DFT results

[r2SCAN+rVV10] amorphous SiO2 with 4.1 OH per nm², reaction [C5H13O2Si]* + Ru(chd)(CO)3 → [C5H13O2Si]Ru(chd)(CO)2* + CO (Ru(chd)(CO)3 = tricarbonyl(1,3-cyclohexadiene)ruthenium) at a full inhibitor layer of trimethoxy(propyl)silane (bound by Si(nPr)(OMe)3 + H* → SiC5H13O2* + CH4O; 2.8 per nm²), less one molecule per cell,, 1.45 nm² cell (remark: not checked against measurements; an unconfirmed saddle; one patch of a glass that a learned potential made; the slab has a lower form): transition-state level, with the zero of energy at the separated reactants = 1.15 eV, activation barrier from the adsorbed state = 1.86 eV
[optB88-vdW//r2SCAN+rVV10] amorphous Al2O3 film surface with an areal OH density of 7.2/nm², reaction O-H* + HfCl4 → O-HfCl3* + HCl at a full inhibitor layer of ethanol (bound by EtOH + OH* → C2H5O* + H2O; 5.4 per nm²), less one molecule per cell,, A = 1.11 nm² per cell (remark: not checked against measurements; one patch of a glass that a learned potential made; the slab has a lower form): transition-state level, with the zero of energy at the separated reactants = -0.56 eV, activation barrier from the adsorbed state = 0.98 eV, ΔETS = ETS(with inhibitor) − ETS(without inhibitor), best site on each surface = 0.96 eV, reaction energy to the adsorbed products, relative to the separated reactants = -0.65 eV, net reaction energy with reactants and products at infinite separation = -0.83 eV
[optB88-vdW//r2SCAN+rVV10] bare tungsten(110), reaction HfCl4 → HfCl3* + Cl* at a full inhibitor layer of butanethiol (bound by BuSH → C4H9* + S* + ½ H2; 2.7 per nm²), A = 1.48 nm² per cell (remark: not checked against measurements; the inhibitors move aside, over an unknown barrier; the top may be a constrained point on the way into the layer): transition-state level, with the zero of energy at the separated reactants = -0.62 eV, ΔETS = ETS(with inhibitor) − ETS(without inhibitor), best site on each surface = 1.83 eV
[rev-vdW-DF2//r2SCAN+rVV10] bare copper(111), reaction RuCp2 → C10H9Ru* + H* (by C-H scission; RuCp2 = bis(cyclopentadienyl)ruthenium) at a full inhibitor layer of aniline (bound by aniline → C6H6N* + ½ H2; 5.4 per nm²), less one molecule per cell,, A = 1.48 nm² per cell (remark: not checked against measurements; a higher saddle may lie on the way): transition-state level, with the zero of energy at the separated reactants = 3.14 eV, activation barrier from the adsorbed state = 3.67 eV, ΔETS = ETS(with inhibitor) − ETS(without inhibitor), best site on each surface = 2.67 eV
[rev-vdW-DF2//r2SCAN+rVV10] a-Si3N4 with 4.3 NH2/nm² and 4.3 NH/nm², reaction N-H* + Mo(MeCp)(CO)2(NO) → N-Mo(CO)2(NO)* + MeCpH (Mo(MeCp)(CO)2(NO) = dicarbonyl(methylcyclopentadienyl)(nitrosyl)molybdenum) at a full inhibitor layer of acetylacetone (enol) (bound by Hacac + NH2* → C5H7O2* + NH3; 3.4 per nm²), A = 1.16 nm² per cell (remark: not checked against measurements; from a constrained structure, not a true saddle; its edge-sharing tetrahedra may be unusually reactive; one patch of a glass that a learned potential made; the slab has a lower form): transition-state level, with the zero of energy at the separated reactants = 5.33 eV, activation barrier from the adsorbed state = 5.88 eV, ΔETS = ETS(with inhibitor) − ETS(without inhibitor), best site on each surface = 4.60 eV
[optB88-vdW//r2SCAN+rVV10] bare ruthenium(0001), reaction Hf(NEtMe)4 → C12H31HfN4* + H* (by C-H scission; Hf(NEtMe)4 = tetrakis(ethylmethylamido)hafnium) at a full inhibitor layer of acetylacetone (enol) (bound by Hacac → C5H7O2* + ½ H2; 2.5 per nm²), A = 1.57 nm² per cell (remark: not checked against measurements; an unconfirmed saddle; the inhibitors move aside, over an unknown barrier): transition-state level, with the zero of energy at the separated reactants = 0.40 eV, activation barrier from the adsorbed state = 1.82 eV, ΔETS = ETS(with inhibitor) − ETS(without inhibitor), best site on each surface = 3.03 eV
[rev-vdW-DF2//r2SCAN+rVV10] amorphous HfO2 film surface with an areal OH density of 6.7/nm², reaction HfCl4 → HfCl3* + Cl* at a full inhibitor layer of benzenethiol (bound by PhSH + OH* → C6H5S* + H2O; 4.2 per nm²), A = 1.19 nm² per cell (remark: not checked against measurements; one patch of a glass that a learned potential made): transition-state level, with the zero of energy at the separated reactants = 0.60 eV, activation barrier from the adsorbed state = 0.90 eV, ΔETS = ETS(with inhibitor) − ETS(without inhibitor), best site on each surface = 2.36 eV, reaction energy to the adsorbed products, relative to the separated reactants = 0.31 eV
[HSE06-D3(BJ)//r2SCAN+rVV10] a-MoO3 with 4.1 OH/nm² (Mo native oxide model), reaction [C6H6N]* + MoCl5 → Cl* + [C6H6N]MoCl4 at a full inhibitor layer of aniline (bound by aniline + OH* → C6H6N* + H2O; 2.7 per nm²), less one molecule per cell,, A = 1.46 nm² per cell (remark: not checked against measurements; a structure isn't fully relaxed; an inhibitor lifts off the surface, over an unknown barrier; from a constrained structure, not a true saddle; its electronic state is in doubt; one patch of a glass that a learned potential made): transition-state level, with the zero of energy at the separated reactants = -0.93 eV, activation barrier from the adsorbed state = 0.95 eV